silver indium tungsten oxide [P2/c, no. 13] by r2SCAN shifted to the HSE06 gap => refractive index at long wavelengths 2.21, electronic permittivity 4.88, refractive index at 589 nm 2.29, birefringence at long wavelengths 0.132, birefringence at 589 nm 0.157, Abbe number 19
C3H16As2N2O8 [C2/c, no. 15] by r2SCAN+rVV10 shifted to the HSE06 gap => refractive index at long wavelengths 1.61, electronic permittivity 2.60, refractive index at 589 nm 1.63, birefringence at long wavelengths 0.026, birefringence at 589 nm 0.026, Abbe number 65
KNaCaSn [F-43m] by r2SCAN shifted to the HSE06 gap => refractive index at long wavelengths 3.40, electronic permittivity 11.5, refractive index at 589 nm 4.34, onset of direct absorption at 1 per μm 1.48 eV, computed onset above band gap 0.38 eV, onset of direct absorption at 10 per μm 1.57 eV
Bi7O5F11 [C2] by r2SCAN shifted to the HSE06 gap => refractive index at long wavelengths 1.98, electronic permittivity 3.93, refractive index at 589 nm 2.03, birefringence at long wavelengths 0.082, birefringence at 589 nm 0.093, Abbe number 32
Al2Ca3O18Se6 [R-3c, no. 167] by r2SCAN shifted to the HSE06 gap => refractive index at long wavelengths 1.83, electronic permittivity 3.35, refractive index at 589 nm 1.86, birefringence at long wavelengths 0.131, birefringence at 589 nm 0.140, Abbe number 40
AsSr [Immm, no. 71] by r2SCAN+rVV10 shifted to the HSE06 gap => refractive index at long wavelengths 2.62, electronic permittivity 6.89, refractive index at 589 nm 2.93, birefringence at long wavelengths 0.344, birefringence at 589 nm 0.563, onset of direct absorption at 1 per μm 1.31 eV
AsHO4Sr [P2/c, no. 13] by r2SCAN shifted to the HSE06 gap => refractive index at long wavelengths 1.71, electronic permittivity 2.92, refractive index at 589 nm 1.73, birefringence at long wavelengths 0.086, birefringence at 589 nm 0.089, Abbe number 59; vs observed: AsHO4Sr (phase not stated): refractive index = 1.67 (at 589 nm, greatest principal value)
AlFeIrTi [F-43m, no. 216] by r2SCAN shifted to the HSE06 gap => refractive index at long wavelengths 4.47, electronic permittivity 19.9, refractive index at 589 nm 5.57, onset of direct absorption at 1 per μm 1.75 eV, computed onset above band gap 0.14 eV, onset of direct absorption at 10 per μm 1.95 eV
C8H24Cl4N2Pd [P42/mnm] by r2SCAN+rVV10 shifted to the HSE06 gap => refractive index at long wavelengths 1.62, electronic permittivity 2.63, refractive index at 589 nm 1.65, birefringence at long wavelengths 0.055, birefringence at 589 nm 0.065, Abbe number 33
LiNa4O8V3 [C2/m, no. 12] by r2SCAN+U shifted to the HSE06 gap => refractive index at long wavelengths 2.10, electronic permittivity 4.41, refractive index at 589 nm 2.37, birefringence at long wavelengths 0.339, birefringence at 589 nm 0.781, onset of direct absorption at 1 per μm 2.20 eV
BaCa2Se4Zn [Cmcm, no. 63] by r2SCAN+rVV10 shifted to the HSE06 gap => refractive index at long wavelengths 2.32, electronic permittivity 5.36, refractive index at 589 nm 2.44, birefringence at long wavelengths 0.034, birefringence at 589 nm 0.037, Abbe number 14
BeHg3S4 [I-42m, no. 121] by r2SCAN shifted to the HSE06 gap => refractive index at long wavelengths 2.69, electronic permittivity 7.24, refractive index at 589 nm 2.91, birefringence at long wavelengths 0.042, birefringence at 589 nm 0.009, onset of direct absorption at 1 per μm 1.41 eV
CaPS4 [P-1, no. 2] by r2SCAN+rVV10 shifted to the HSE06 gap => refractive index at long wavelengths 2.17, electronic permittivity 4.71, refractive index at 589 nm 2.26, birefringence at long wavelengths 0.182, birefringence at 589 nm 0.212, Abbe number 17
CoGeO6Te [P-31c, no. 163] by r2SCAN+U shifted to the HSE06 gap => refractive index at long wavelengths 1.96, electronic permittivity 3.85, refractive index at 589 nm 2.00, birefringence at long wavelengths 0.074, birefringence at 589 nm 0.074, Abbe number 35
AmF6NaRb2 [I4/m, no. 87] by r2SCAN shifted to the HSE06 gap => refractive index at long wavelengths 1.45, electronic permittivity 2.10, refractive index at 589 nm 1.46, birefringence at long wavelengths 0.004, birefringence at 589 nm 0.004, Abbe number 91
Ho3K3PaS8 [R-3m, no. 166] by r2SCAN+rVV10 shifted to the HSE06 gap => refractive index at long wavelengths 2.11, electronic permittivity 4.43, refractive index at 589 nm 2.23, birefringence at long wavelengths 0.142, birefringence at 589 nm 0.239, onset of direct absorption at 1 per μm 2.02 eV
F6GaNaPb [P312, no. 149] by r2SCAN shifted to the HSE06 gap with spin–orbit coupling => refractive index at long wavelengths 1.56, electronic permittivity 2.43, refractive index at 589 nm 1.58, birefringence at long wavelengths 0.001, birefringence at 589 nm 0.002, Abbe number 42
AgSTeY [P2_1, no. 4] by r2SCAN+rVV10 shifted to the HSE06 gap => refractive index at long wavelengths 2.90, electronic permittivity 8.41, refractive index at 589 nm 3.43, birefringence at long wavelengths 0.117, birefringence at 589 nm 0.081, onset of direct absorption at 1 per μm 2.00 eV
HfNa8P4 [Fd-3m, no. 227] by r2SCAN shifted to the HSE06 gap => refractive index at long wavelengths 2.40, electronic permittivity 5.77, refractive index at 589 nm 2.74, onset of direct absorption at 1 per μm 2.56 eV, computed onset above band gap 0.48 eV, onset of direct absorption at 10 per μm 2.79 eV
copper sesquioxide [R-3c, no. 167] by r2SCAN shifted to the HSE06 gap => refractive index at long wavelengths 3.75, electronic permittivity 14.1, refractive index at 589 nm 5.42, birefringence at long wavelengths 0.022, birefringence at 589 nm 0.464, onset of direct absorption at 1 per μm 2.22 eV
Cs2PdCrS4 [Fddd] by r2SCAN+rVV10 shifted to the HSE06 gap => refractive index at long wavelengths 2.67, electronic permittivity 7.14, refractive index at 589 nm 3.09, birefringence at long wavelengths 0.520, birefringence at 589 nm 1.596, onset of direct absorption at 1 per μm 1.17 eV
TaVSe3 [C2/m] by r2SCAN+rVV10 shifted to the HSE06 gap => refractive index at long wavelengths 4.16, electronic permittivity 17.3, refractive index at 589 nm 3.37, birefringence at long wavelengths 1.418, birefringence at 589 nm 0.167, onset of direct absorption at 1 per μm 0.67 eV
F5Mn6O7 [P1, no. 1] by r2SCAN+U shifted to the HSE06 gap => refractive index at long wavelengths 2.55, electronic permittivity 6.51, refractive index at 589 nm 2.39, birefringence at long wavelengths 0.193, birefringence at 589 nm 0.712, onset of direct absorption at 1 per μm 1.46 eV
O12Te3Tl2V [R-3m, no. 166] by r2SCAN shifted to the HSE06 gap => refractive index at long wavelengths 2.07, electronic permittivity 4.29, refractive index at 589 nm 2.16, birefringence at long wavelengths 0.133, birefringence at 589 nm 0.191, onset of direct absorption at 1 per μm 2.67 eV
Fr2AgAuCl6 [I4/mmm] by r2SCAN+rVV10 shifted to the HSE06 gap => refractive index at long wavelengths 2.64, electronic permittivity 6.99, birefringence at long wavelengths 0.972, birefringence at 589 nm 0.226, onset of direct absorption at 1 per μm 1.23 eV, computed onset above band gap 0.09 eV
Ac3MoN5 [I4/mcm, no. 140] by r2SCAN shifted to the HSE06 gap => refractive index at long wavelengths 2.76, electronic permittivity 7.60, refractive index at 589 nm 3.03, birefringence at long wavelengths 0.087, birefringence at 589 nm 0.159, onset of direct absorption at 1 per μm 2.24 eV
O6Ra2TiZr [Fm-3m, no. 225] by r2SCAN shifted to the HSE06 gap => refractive index at long wavelengths 2.18, electronic permittivity 4.75, refractive index at 589 nm 2.25, Abbe number 23, onset of direct absorption at 1 per μm 3.90 eV, computed onset above band gap 0.06 eV
AsNb2Rb3Se11 [Cc, no. 9] by r2SCAN+rVV10 shifted to the HSE06 gap => refractive index at long wavelengths 2.71, electronic permittivity 7.36, refractive index at 589 nm 3.24, birefringence at long wavelengths 0.387, birefringence at 589 nm 0.640, onset of direct absorption at 1 per μm 2.02 eV
PPbS4Tl [Pnma, no. 62] by r2SCAN+rVV10 shifted to the HSE06 gap => refractive index at long wavelengths 2.63, electronic permittivity 6.92, refractive index at 589 nm 2.83, birefringence at long wavelengths 0.054, birefringence at 589 nm 0.047, Abbe number 9.9
KIn2F7 [Immm] by r2SCAN shifted to the HSE06 gap => refractive index at long wavelengths 1.47, electronic permittivity 2.16, refractive index at 589 nm 1.48, birefringence at long wavelengths 0.011, birefringence at 589 nm 0.013, Abbe number 78
tavorite lithium manganese hydroxyphosphate by r2SCAN+U shifted to the HSE06 gap => refractive index at long wavelengths 1.81, electronic permittivity 3.26, refractive index at 589 nm 1.86, birefringence at long wavelengths 0.213, birefringence at 589 nm 0.258, onset of direct absorption at 1 per μm 3.15 eV
K2Ca(SeO3)2 [R-3m] by r2SCAN shifted to the HSE06 gap => refractive index at long wavelengths 1.72, electronic permittivity 2.96, refractive index at 589 nm 1.75, birefringence at long wavelengths 0.145, birefringence at 589 nm 0.156, Abbe number 42